Calculated properties

When a LaMg2Ni9(01-15) slab (R-3m, rhombohedral) is calculated with r2SCAN, the specific surface energy is 1.8 J/m².
We ran r2SCAN+rVV10 on ZnBeTe2 (I-42d, tetragonal) and found that its total magnetic moment per atom is 0.0 μB/atom.
When Er2TeO6 (P42/mnm, tetragonal) (at: M) is calculated with r2SCAN, harmonic, the softest optical mode frequency at the Γ point (r2SCAN, negative for an unstable mode) is 59 1/cm, the r2SCAN maximum zone-center phonon frequency without the nonanalytic correction is 767 1/cm, the lowest r2SCAN phonon frequency at zone-boundary points q = G/2 (negative if imaginary) is -11 1/cm, the largest imaginary phonon frequency (r2SCAN, given as negative, 0 if none) is -11 1/cm, the phonon cutoff frequency from r2SCAN is 767 1/cm and the lowest phonon frequency at the M point (r2SCAN, negative if imaginary) is -11 1/cm.
We ran r2SCAN on Ti3InO (Cmcm) and found that its total magnetic moment per atom is 0.0 μB/atom.
We ran r2SCAN+rVV10 on a gold(III) sulfide(1 1 -1) slab (C2, monoclinic) (another termination) (remark: may be polar) and found that its specific surface energy is 0.3 J/m².
When a RePd(0 0 1) slab (P4/mmm, tetragonal) is calculated with r2SCAN, the work function Φ is 4.1 eV.
We ran r2SCAN on AlSiCN (P3m1, trigonal) and found that its mass density is 3.25 g/cm^3, its decomposition energy ΔE_d (compound minus competing phases) is 40 meV per atom and its atomisation energy per atom is 6.09 eV atom⁻¹.
We ran r2SCAN on terbium oxytelluride (I4/mmm, tetragonal) and found that its heat of formation is -3.3 eV atom⁻¹.
When β-tellurium trioxide is calculated with G0W0 from r2SCAN, the theoretical lowest direct QP bandgap (G0W0, before subtracting the exciton binding energy) is 3.57 eV.
We ran r2SCAN on the (10-11) surface of CaHg2 (P6/mmm) and found that its specific surface energy is 0.6 J/m².
When cesium fluorochromate (Cc, monoclinic) is calculated with r2SCAN, the heat of formation is -2.2 eV atom⁻¹.
We ran r2SCAN on a RhIrB(2 0 1) slab (Pnma, orthorhombic) and found that its specific surface energy is 2.3 J/m².
We ran phonons at Γ and the response to a field (r2SCAN+rVV10) on Sn2SeS (Pmn21) (temperature: 600, bands: hse06, carriers: holes, doping: 19) and found that its AMSET input static dielectric constant ε_0 is 29.2 and its effective phonon energy for polar optical scattering is 26 meV.
We ran r2SCAN on Mn2Co3Si (P-3m1, trigonal) and found that its modulus of rigidity (G) is 129 GPa and its Young modulus is 326 GPa.
We ran r2SCAN+rVV10 on NaDyCl4 (P-1) and found that its heat of formation is -2.5 eV atom⁻¹.
We ran HSE06 on In3AlAs4 (P-43m) and found that its theoretical minimum vertical gap between the valence and conduction bands is 0.96 eV, its theoretical SOC-corrected band gap is 0.84 eV, its mass density is 5.17 g/cm^3 and its decomposition energy ΔE_d (compound minus competing phases) is 10 meV per atom.